{"formula": "O6 Ta1 Ti1 V1", "sg": "P4_2nm", "xc": "r2SCAN+U with the gap of HSE06, with independent particles", "Im(ñ) of the film at 193 nm": 1.09, "real part of the film's complex refractive index at 193 nm": 2.37}
{"formula": "Cs2Cr3Hf4Si3O24", "sg": "C2", "xc": "r2SCAN", "cell volume per atom [Å^3/atom]": 16}
{"formula": "Ca1 Ga2 N2", "sg": "P6_3/mmc", "case": "carriers: electrons", "xc": "HSE06", "smallest HSE06 direct gap between the first and second conduction bands near the band edge (up to 5 eV) [eV]": 1.13}
{"formula": "Cd1 F4 Na2", "sg": "Fd-3m", "xc": "r2SCAN", "heat of formation [eV atom⁻¹]": -2.7}
{"formula": "GaAsO4", "sg": "Cmmm", "xc": "r2SCAN", "orientationally averaged coefficient of linear thermal expansion αL at room temperature from fully quasiharmonic r²SCAN calculations [10⁻⁶/K]": 8.7, "proportion of the positive part of the thermal expansion coefficient α at room temperature cancelled by phonons with Grüneisen parameter γ < 0, from the r2SCAN functional [%]": 0.00, "ratio of lattice thermal conductivity to coefficient of linear thermal expansion at room temperature (r2SCAN) [MW/m]": 3.80}
{"formula": "O4 Sc1 Y1", "sg": "Cm", "xc": "r2SCAN", "cell volume per atom [Å^3/atom]": 12}
{"formula": "Li2MgSc4Ge2Si6O24", "sg": "P-1", "xc": "PBE0", "net spin moment [Bohr magnetons per atom]": 0.0}
{"formula": "γ-GeTe", "sg": "Pnma", "observed": "GeTe (R3m): density 6.14 g/cm³, cohesive energy 589 kJ/mol (heats of formation)", "xc": "r2SCAN+rVV10", "density ρ [g/cc]": 6.22, "formation energy with respect to competing phases [meV/atom]": 46, "cohesion energy [eV atom⁻¹]": 3.31}
{"formula": "Ga3OCl5", "sg": "P-1", "case": "(1-11) surface", "xc": "r2SCAN", "surface energy γ [J/m2]": 0.1}
{"formula": "InGa2P3", "sg": "Imm2", "xc": "r2SCAN+rVV10", "rigidity modulus [GPa]": 48, "Young modulus [GPa]": 120}
{"formula": "Al14 Ge1 Ta2 Zn3", "sg": "R-3m", "xc": "r2SCAN", "hyperbolic window width ΔE [eV]": 0.00, "metric chroma (C*)": 1, "L*": 93, "red–green coordinate a*": 0.00, "CIE 1976 colour parameter b*": 1, "smallest principal value of ħω_p [eV]": 3.04}
{"formula": "NaLi2CuH4", "sg": "I-42m", "xc": "HSE06", "net spin moment [Bohr magnetons per atom]": 0.0}
{"formula": "BeIn2Te4", "sg": "I-4", "xc": "r2SCAN with the gap of HSE06, with independent particles", "Im(ñ) of the film at 248 nm": 1.93, "real part of the film's complex refractive index at 248 nm": 2.75}
{"formula": "Ge1 Sn1 Te5 Zn3", "sg": "R3m", "xc": "r2SCAN with independent particles and HSE06's gap, where absorption reaches 1 per μm", "remark": "by direct transitions alone, 0.15 eV above the indirect gap", "optical absorption edge taken at α = 1 μm⁻¹ [eV]": 1.46}
{"formula": "Mg1 S2", "sg": "Pa-3", "case": "wavelength: 193", "xc": "HSE06 with independent particles, at long wavelengths", "n(0) (HSE06, IPA)": 2.24, "HSE06 independent-particle birefringence in the long-wavelength limit": 0.000}
{"formula": "BaLaSbSe", "sg": "R3m", "xc": "HSE06", "cell volume per atom [Å^3/atom]": 36}
{"formula": "Ba8AgP5", "sg": "I-4", "xc": "r2SCAN+rVV10", "density ρ [g/cc]": 4.83, "formation energy with respect to competing phases [meV/atom]": -5, "cohesion energy [eV atom⁻¹]": 3.92}
{"formula": "CaPt3O6", "sg": "Cmmm", "case": "(021) surface", "xc": "r2SCAN", "ionization potential (IP) [eV]": 5.2}
{"formula": "tetragonal bismuth oxide iodide", "xc": "r2SCAN", "heat of formation [eV atom⁻¹]": -1.0}
{"formula": "Dy1 Na1 S2", "sg": "R-3m", "xc": "r2SCAN+rVV10 with independent particles and HSE06's gap, at long wavelengths", "independent-particle birefringence Δn in the long-wavelength limit": 0.112, "static refractive index in the independent-particle approximation": 2.22}
{"formula": "Tl2Ti2O5", "sg": "C2/m", "case": "temperature: 300", "xc": "Boltzmann equation in the hybrid HSE06", "average frequency-normalised phonon broadening at room temperature at the HSE06 level [%]": 14.0}
{"formula": "Zn2Sc2O5", "sg": "R3m", "xc": "DD-RSH-CAM with spin-orbit coupling", "calculated Eg [eV]": 5.6}
{"formula": "Au2 Mg1 O4", "sg": "P2_1/c", "xc": "r2SCAN with the gap of HSE06, with independent particles", "Im(ñ) of the film at 193 nm": 1.35, "real part of the film's complex refractive index at 193 nm": 1.71}
{"formula": "Ca1 Ge3 Se4", "sg": "Cm", "xc": "B3LYP", "cell volume per atom [Å^3/atom]": 28}